Calculated properties

Calculations on GaNH2 in P-3m1, no. 164 with the Wannier-Mott model (on r2SCAN's masses and permittivity) yield an excitonic binding energy EB from the Mott–Wannier model of 0.265 eV and a Wannier-Mott exciton radius of 7.9 Å.
Calculations on tetragonal lutetium pyrogermanate with DFT (r2SCAN) yield a theoretical lowest direct bandgap of 4.41 eV.
With r2SCAN+rVV10, we obtain for sodium tungstate in Pbcn, no. 60 a formation enthalpy of -2.3 eV atom⁻¹. In experiments on Na2WO4 (cubic, Fd-3m), the formation enthalpy is -1547 kJ/mol, or -2.291 eV/atom (298 K).
Calculations on BiSbO3 in P4_1, no. 76 with DFT-PBEsol yield a total magnetic moment per atom of 0.0 Bohr magnetons per atom.